SrCo$_{3}$O$_{4}$ (space group Cmmm, orthorhombic) by DFT-PBEsol => bulk elastic modulus 93 GPa
V6GaFe (space group Pm-3) by MACE-MPA-0 (machine-learned potential) => bulk elastic modulus 130 GPa
EuZnGa$_{2}$ (space group Cmcm, orthorhombic) by MACE-MPA-0 (machine-learned potential) => bulk elastic modulus 48 GPa
Ni2Pt7 (space group Fmmm) by DFT-r2SCAN (remark: doubtful) => bulk elastic modulus 252 GPa